Computed values

Q: What does optB88-vdW give for CdIn3Ir4Rh4Al4 (P-43m)?
A: The density of states within about 0.4 eV of the Fermi level is 0.358 states/eV per atom.

Q: What does DFT-LDA give for CoRuTa2 (P4/mmm) (at 12 GPa)?
A: The density of states within about 0.4 eV of the Fermi level is 1.067 states/eV per atom and the largest spin moment on one atom is 0.682 μB.

Q: What does MS2 give for NbSi2C3 (P3m1)?
A: The density of states within about 0.4 eV of the Fermi level is 0.216 states/eV per atom.

Task: estimate the r²SCAN result for AlB2-type MnB2 (+3.38% shear strain between [1-100] and [0001]).
Answer: density of states within about 0.4 eV of the Fermi level 0.145 states/eV per atom, energy relative to the unstrained cell 3.575 meV/atom and shear stress 4.277 GPa

Task: estimate the r²SCAN result for Ti3Ni4Ge4 (Immm) (+1% biaxial strain in the (001) plane).
Answer: density of states within about 0.4 eV of the Fermi level 0.554 states/eV per atom, energy relative to the unstrained cell 2.512 meV/atom and mean in-plane stress, positive in tension 3.149 GPa

Q: What does r²SCAN give for Nb3TiO8 (Pmmm)?
A: The density of states within about 0.4 eV of the Fermi level is 0.495 states/eV per atom.

Q: What does DFT-LDA give for Ni4YB (P6/mmm) (at 7.5 GPa)?
A: The density of states within about 0.4 eV of the Fermi level is 0.544 states/eV per atom.

Task: estimate the DFT-LDA result for Sn2Re2S7Se (P3m1).
Answer: density of states within about 0.4 eV of the Fermi level 0.568 states/eV per atom, spin polarisation near the Fermi level 10.44 % and largest spin moment on one atom 0.636 μB